When RbNa₂LaI₆ [R3, No. 146] is calculated with SevenNet-l3i5+D3(BJ) (machine-learned potential), the formation enthalpy is -1.67 eV/atom. We ran r²SCAN on Ti2Al [Cmcm] and found that its formation enthalpy is -0.33 eV/atom. When La₂SbSe [R-3m, No. 166] is calculated with vdW-DF3-opt1 (remark: doubtful: it includes the strain energy of another functional's geometry), the formation enthalpy is -1.66 eV/atom. We ran r²SCAN on BaLaZn2Ga2 [P-3m1] and found that its formation enthalpy is -0.53 eV/atom. We ran HSE on Ta₂ZrAsP₂ [Amm2, No. 38] (remark: doubtful: it includes the strain energy of another functional's geometry) and found that its formation enthalpy is -1.02 eV/atom. We ran PET-MAD-S 1.6 (machine-learned potential) on ScGa₃Al₄N₈ [P3m1, No. 156] and found that its formation enthalpy is -1.28 eV/atom. We ran HSE on Ta₂Sn [I4/mmm, No. 139] and found that its formation enthalpy is -0.10 eV/atom. We ran r²SCAN on NaIn3 [I4/mmm] and found that its formation enthalpy is -0.14 eV/atom. We ran GGA-PBEsol on SnGe₅C₂ [Cmm2, No. 35] and found that its formation enthalpy is 0.57 eV/atom. We ran GGA-PBEsol on Lu₃C₂ [P-3m1, No. 164] and found that its formation enthalpy is -0.39 eV/atom. We ran GGA-PBEsol on MgCdV₂O₇ [C2, No. 5] and found that its formation enthalpy is -2.30 eV/atom. When IrRhCdGa [F-43m] is calculated with r²SCAN, the formation enthalpy is -0.25 eV/atom. When Pb₂GeSiTe₈ [C2/m, No. 12] is calculated with optB86b-vdW (remark: doubtful: it includes the strain energy of another functional's geometry), the formation enthalpy is 0.10 eV/atom. We ran r²SCAN on Mg₅CdS₂Se₄ [P1, No. 1] and found that its formation enthalpy is -1.40 eV/atom. We ran r²SCAN on TiTaSi₂ [Pmc2₁, No. 26] and found that its formation enthalpy is -0.64 eV/atom. When TaCr₂S₆ [C2/m, No. 12] is calculated with rVV10, the formation enthalpy is -0.87 eV/atom. We ran PET-OMAD-S (machine-learned potential) on MgPd₂As [Fm-3m, No. 225] and found that its formation enthalpy is -0.50 eV/atom. When Cu₂HgSiSeS₃ [Cm, No. 8] is calculated with HSE, the formation enthalpy is -0.50 eV/atom. We ran BEEF-vdW on Ag₂La₃In [P4/mmm, No. 123] (remark: doubtful: it includes the strain energy of another functional's geometry) and found that its formation enthalpy is -0.35 eV/atom. We ran WC on Y₄Sc [I4/m, No. 87] (remark: doubtful: it includes the strain energy of another functional's geometry) and found that its formation enthalpy is 0.06 eV/atom. We ran LDA on CsBaCl₃ [P4/mbm, No. 127] (remark: doubtful: it includes the strain energy of another functional's geometry) and found that its formation enthalpy is -2.43 eV/atom. We ran PET-MAD-S 1.6 (machine-learned potential) on MgCd₄S₂Te₃ [R3m, No. 160] and found that its formation enthalpy is -0.75 eV/atom. We ran MACE-MPA-0 (machine-learned potential) on BeGeN2 [I-42d] and found that its formation enthalpy is -0.68 eV/atom. When Al₅P₂As₃ [I-4m2, No. 119] is calculated with GGA-PBEsol, the formation enthalpy is -0.48 eV/atom.